formula, symmetry, case, functional, remark, result
WMo3S2Se6, #6, "vanadium at the molybdenum position (site 2 of 3), 1/6 substitution", r2SCAN+rVV10, "doubtful: the moment doesn't fit the electron count, so bands are partly filled on this k-mesh", total magnetization of the cell 0.784 Bohr magnetons; max. atomic spin moment ms 0.506 Bohr magnetons
Pd5Se, #12, "(100) face, film 11.5 angstroms in thickness", DFT-PBEsol, -, surface energy σ 1.34 J m-2